Simulation summary

r²SCAN run on Y₃InC₃ (No. 51) finished: imaginary part of the interband dielectric function at 0.5 eV = 22, imaginary part of the interband dielectric function at 0.75 eV = 24, imaginary part of the interband dielectric function at 1 eV = 16, imaginary part of the interband dielectric function at 1.25 eV = 14, imaginary part of the interband dielectric function at 1.5 eV = 11, imaginary part of the interband dielectric function at 2 eV = 9.4
r2SCAN+rVV10 run on C₈H₈O₄Zn (No. 2) finished: bulk elastic modulus = 18 GPa
r2SCAN+U run on SrCu₃Hf₄O₁₂ (No. 204) finished: Cu 3d electron count per atom (filled states) = 9.2, mean energy of the filled copper 3d states measured from the valence band edge = -3.31 eV, Hf 5d electron count per atom (filled states) = 1.7, mean energy of the filled hafnium 5d states measured from the valence band edge = -3.40 eV, O 2p electron count per atom (filled states) = 5.0, mean energy of the filled oxygen 2p states measured from the valence band edge = -2.43 eV
r²SCAN run on Ba₂Cu₅Si₄ (No. 12) finished: plasma frequency = 3.17 eV, Fermi-surface rms average of v_F = 4.95 ×10⁵ m/s, figure of merit ρ_0λ = 25.4 ×10⁻¹⁶ Ω m², ħω_p,min = 2.67 eV, largest principal plasma frequency = 3.69 eV, resistivity–mean free path product along the best axis = 19.6 ×10⁻¹⁶ Ω m²
r2SCAN+rVV10 shifted to the HSE06 gap run on K2CeErSe4 (P2/m) finished: refractive index at 589 nm normal to the ab plane = 2.08, b-axis refractive index at 589 nm = 2.21, refractive index n along [100] at λ = 589 nm = 2.21
r²SCAN run on Rh₅B₂ (No. 15) finished: reflectance at 450 nm = 60 %, reflectance at 550 nm = 63 %, reflectance at 633 nm = 67 %, reflectance at 650 nm = 68 %
r²SCAN run on Mg₂ZrTa₃N₆ (No. 12) finished: minimum tantalum–nitrogen bond distance d_min = 2.10 Å, minimum magnesium–nitrogen bond distance d_min = 2.17 Å, minimum zirconium–nitrogen bond distance d_min = 2.23 Å
r²SCAN run on CuAuSn₂ (No. 164) finished: bulk elastic modulus = 89 GPa
r²SCAN run on Ti₉Nb₄Al₁₁ (No. 65) finished: ⟨V_Bader⟩(Ti) = 12.9 Å³, ⟨V_Bader⟩(Nb) = 19.3 Å³, ⟨V_Bader⟩(Al) = 18.3 Å³
r²SCAN run on Sc₂Ni₃Ge₄ (No. 64) finished: Sc 3d electron count per atom (filled states) = 2.0, DOS-weighted average of E − E_F over occupied Sc 3d states = -2.28 eV, Ni 3d electron count per atom (filled states) = 8.9, DOS-weighted average of E − E_F over occupied Ni 3d states = -2.35 eV, Ge 4s electron count per atom (filled states) = 1.4, DOS-weighted average of E − E_F over occupied Ge 4s states = -9.22 eV
r²SCAN run on HfSnO₄ (No. 109), 119Sn Mössbauer effect finished: tin isomer shift referenced to SnO₂ or CaSnO₃ = 0.04 mm/s, quadrupole splitting (QS) at the Sn site = -0.33 mm/s, zz component of the Sn electric-field-gradient tensor in its principal axis system = 3.81 ×10²¹ V/m², (V_xx − V_yy)/V_zz at the Sn site = 0.60
r2SCAN+U run on CaFe5O7 (Cmcm) finished: elastic modulus c44 = 58.2 GPa, elastic modulus c55 = 69.4 GPa, elastic modulus c66 = 77.4 GPa